Compound; Symmetry; Functional; Remark; Formation energy [eV/atom]
GaAlN₂; No. 156; DFT-LDA; doubtful: it includes the strain energy of another functional's geometry; -1.28